DFT results

the reaction TiCpCl3* → Ti(cyclo[CCHCHCHCH])Cl3* + H* on Al-terminated γ-TiAl(110) precovered with 5.8 C2H5 per nm², 1.37 nm² cell / harmonic transition-state theory on rev-vdW-DF2 (remark: this method missed its lab check on clean surfaces' barriers; the surface itself rearranges; may include a further rebuilding of the surface; may be too fast, as any rise to the separated fragments isn't counted) / 200 °C forward rate constant, log10(k/s⁻¹): -15.8 / 300 °C forward rate constant, log10(k/s⁻¹): -10.9 / 400 °C forward rate constant, log10(k/s⁻¹): -7.5 / log10 γ (reaction probability per gas-phase collision with the surface, no blocking by the layer, 300 °C): -23.5
the reaction SiCl2F* → SiClF* + Cl* on Si/Ti-terminated Ti5Si3(0001) / harmonic transition-state theory on rev-vdW-DF2 (remark: this method missed its lab check on barriers; the program warned about an electronic state) / 200 °C forward rate constant, log10(k/s⁻¹): 4.8 / 300 °C forward rate constant, log10(k/s⁻¹): 6.2 / 400 °C forward rate constant, log10(k/s⁻¹): 7.1 / log10 of the reverse rate constant in s⁻¹ at 300 °C, per site at unit coverages: -5.6
the reaction Cu(hfac)2* → Cu(CF3C(O)CC(CF3)O)(hfac)* + H* on Al-terminated θ-CuAl2(001) precovered with 2.7 C2H5 per nm², 1.83 nm² cell, hfac: hexafluoroacetylacetonate / harmonic transition-state theory on RPBE//rev-vdW-DF2 (remark: the surface itself rearranges; it may split as it lands; a lower path, on which other bonds change too, may exist; may be too fast, as any rise to the separated fragments isn't counted; further bonds break past the saddle) / 200 °C forward rate constant, log10(k/s⁻¹): -17.9 / 300 °C forward rate constant, log10(k/s⁻¹): -12.4 / 400 °C forward rate constant, log10(k/s⁻¹): -8.6
bond-breaking step MoO₂Cl₂* → MoOCl₂* + oxygen adatom on molybdenum (321) with a preadsorbed CO density of 7.2 nm⁻², lateral cell area: 1.11 nm² / harmonic transition-state theory on optB88-vdW//rev-vdW-DF2 (remark: the same calculation in rev-vdW-DF2 missed its lab check on clean surfaces' barriers; the layer rearranges into a higher form than its reference, and a lower one may exist; it may split as it lands; may be too fast, as any rise to the separated fragments isn't counted) / 200 °C forward rate constant, log10(k/s⁻¹): 8.0 / 300 °C forward rate constant, log10(k/s⁻¹): 8.9 / 400 °C forward rate constant, log10(k/s⁻¹): 9.6
decomposition of adsorbed SiH₂N(C(CH₃)(NCH₃))(CH₃) to adsorbed SiHN(C(CH₃)(NCH₃))(CH₃) and adsorbed H over the Co/Si-terminated (110) surface of CoSi₂ / harmonic transition-state theory on rev-vdW-DF2 (remark: this method missed its lab check on barriers) / 200 °C forward rate constant, log10(k/s⁻¹): 12.2 / 300 °C forward rate constant, log10(k/s⁻¹): 12.4 / 400 °C forward rate constant, log10(k/s⁻¹): 12.6 / log10 of the reverse rate constant in s⁻¹ at 300 °C, per site at unit coverages: 12.7
H-transfer step from adsorbed CH₃CHCHCH₂ to the Rh(100) surface, CH₃CHCHCH₂* → CH₂CHCHCH₂* + H* / harmonic transition-state theory on rev-vdW-DF2 (remark: this method missed its lab check on barriers) / 200 °C forward rate constant, log10(k/s⁻¹): 10.3 / 300 °C forward rate constant, log10(k/s⁻¹): 10.7 / 400 °C forward rate constant, log10(k/s⁻¹): 10.9 / log10 of the reverse rate constant in s⁻¹ at 300 °C, per site at unit coverages: 6.3
reaction Sc(Me-amd)3* → Sc(CH3NC(CH3)NCH2)(Me-amd)2* + H* on Al/Sc-terminated Al3Sc(111) precovered with 6.9 CH3 per nm², 2.03 nm² cell, Me-amd: N,N'-dimethylacetamidinate / harmonic transition-state theory on r2SCAN+rVV10//rev-vdW-DF2 (remark: the same calculation in rev-vdW-DF2 missed its lab check on clean surfaces' barriers; may be too fast, as any rise to the separated fragments isn't counted) / 200 °C forward rate constant, log10(k/s⁻¹): -2.3 / 300 °C forward rate constant, log10(k/s⁻¹): 0.4 / 400 °C forward rate constant, log10(k/s⁻¹): 2.3 / log10 γ (reaction probability per gas-phase collision with the surface, no blocking by the layer, 300 °C): -11.7
reaction (CH3)2NNH2* → N(CH3)2* + NH2* on Ir(111) precovered with 1.9 (MeCp) per nm², lateral cell area: 1.61 nm² / harmonic transition-state theory on optB88-vdW//rev-vdW-DF2 (remark: the same calculation in rev-vdW-DF2 missed its lab check on clean surfaces' barriers; may be too fast, as any rise to the separated fragments isn't counted) / 200 °C forward rate constant, log10(k/s⁻¹): 9.5 / 300 °C forward rate constant, log10(k/s⁻¹): 10.0 / 400 °C forward rate constant, log10(k/s⁻¹): 10.3
reaction Ru(tmm)(CO)3* → Ru(CH2C(CH)CH2)(CO)3* + H* on Ru(0001) precovered with 7.5 CO per nm², 1.59 nm² cell, tmm: trimethylenemethane / harmonic transition-state theory on rev-vdW-DF2 (remark: this method missed its lab check on clean surfaces' barriers; may be too fast, as any rise to the separated fragments isn't counted) / 200 °C forward rate constant, log10(k/s⁻¹): 9.9 / 300 °C forward rate constant, log10(k/s⁻¹): 10.5 / 400 °C forward rate constant, log10(k/s⁻¹): 10.9 / log10 γ (reaction probability per gas-phase collision with the surface, no blocking by the layer, 300 °C): 0.0
elementary step Mo(PF₃)₆* → Mo(PF₃)₅* + PF₃* on the Si-terminated tetragonal MoSi₂(112) slab bearing 3.6 CH₃ species per nm², lateral cell area: 1.65 nm² / harmonic transition-state theory on RPBE//rev-vdW-DF2 (remark: the barrier may be too high, as the path starts above the reactants' lowest state; only an estimate, as no saddle converged; may be too fast, as any rise to the separated fragments isn't counted; the reactant is unbound in this method, so this means little) / 200 °C forward rate constant, log10(k/s⁻¹): -7.8 / 300 °C forward rate constant, log10(k/s⁻¹): -4.0 / 400 °C forward rate constant, log10(k/s⁻¹): -1.4
dissociation of adsorbed SiH₂I₂ into adsorbed SiHI₂ and H on the Br-covered, Si-terminated Mo₃Si(110) surface (7.4 Br nm⁻²), lateral cell area: 1.35 nm² / harmonic transition-state theory on RPBE//rev-vdW-DF2 (remark: the layer rearranges into a higher form than its reference, and a lower one may exist; only an estimate, as no saddle converged; the reactant is unbound in this method, so this means little) / 200 °C forward rate constant, log10(k/s⁻¹): -8.6 / 300 °C forward rate constant, log10(k/s⁻¹): -4.9 / 400 °C forward rate constant, log10(k/s⁻¹): -2.3
the reaction Hf(CH3OH)(MeCp)2(NH2)* → Hf(MeCp)2(NH2)* + CH3OH* on Hf/N-terminated HfN(100) / harmonic transition-state theory on rev-vdW-DF2 (remark: this method missed its lab check on barriers) / 200 °C forward rate constant, log10(k/s⁻¹): 7.6 / 300 °C forward rate constant, log10(k/s⁻¹): 8.5 / 400 °C forward rate constant, log10(k/s⁻¹): 9.2 / log10 of the reverse rate constant in s⁻¹ at 300 °C, per site at unit coverages: 5.5
reaction CO* → C* + O* on Si-terminated tetragonal WSi2(112) precovered with 14.5 Si per nm², lateral cell area: 1.24 nm² / harmonic transition-state theory on RPBE//rev-vdW-DF2 (remark: the surface itself rearranges; the search may have missed a lower arrangement of the layer) / 200 °C forward rate constant, log10(k/s⁻¹): 9.1 / 300 °C forward rate constant, log10(k/s⁻¹): 9.8 / 400 °C forward rate constant, log10(k/s⁻¹): 10.3 / log10 of the reactive sticking coefficient at 300 °C: -3.0
Si(CH₃)₂(OC(CH₃)(CHC(CH₃)(O)))* → acac* + Si(CH₃)₂* on Pt(111), acac: acetylacetonate / harmonic transition-state theory on RPBE//rev-vdW-DF2 / 200 °C forward rate constant, log10(k/s⁻¹): 9.7 / 300 °C forward rate constant, log10(k/s⁻¹): 10.5 / 400 °C forward rate constant, log10(k/s⁻¹): 11.1 / log10 of the reverse rate constant in s⁻¹ at 300 °C, per site at unit coverages: 12.4
bond scission of adsorbed AlH₂(CH₃) that gives AlH₂* and CH₃* on the Al-terminated (100) surface of NiAl / harmonic transition-state theory on r2SCAN+rVV10//rev-vdW-DF2 (remark: the same calculation in rev-vdW-DF2 missed its lab check on barriers; no saddle was found on the path) / 200 °C forward rate constant, log10(k/s⁻¹): 5.8 / 300 °C forward rate constant, log10(k/s⁻¹): 7.0 / 400 °C forward rate constant, log10(k/s⁻¹): 7.9 / log10 of the reverse rate constant in s⁻¹ at 300 °C, per site at unit coverages: 6.5 / log10 of the reactive sticking coefficient at 300 °C: 0.0
reaction HCl* → Cl* + H* on Ni-terminated δ-Ni2Si(100) (axes b < a < c) precovered with 2.9 PF3 per nm², lateral cell area: 1.05 nm² / harmonic transition-state theory on rev-vdW-DF2 (remark: this method missed its lab check on clean surfaces' barriers) / 200 °C forward rate constant, log10(k/s⁻¹): 12.8 / 300 °C forward rate constant, log10(k/s⁻¹): 12.8 / 400 °C forward rate constant, log10(k/s⁻¹): 12.8 / log10 of the reverse rate constant in s⁻¹ at 300 °C, per site at unit coverages: 4.3